Computed values

* Ca3Mg2Al, (110) slab, ca. 11 Å thick, outermost calcium exchanged for lanthanum: PBEsol work function 3.13 eV
* Sr3InAlSi2(100) (space group Imm2), film thickness 8.5 Å: r2SCAN work function 3.23 eV
* V4Rh5, (100) slab, thickness ≈ 8 Å, indexed as {110} in the underlying cubic cell, Co substituted for the outermost Rh: r2SCAN (remark: doubtful) work function 4.38 eV
* Ru3B(110) (space group Cmcm), film thickness 13.3 Å: r2SCAN work function 4.39 eV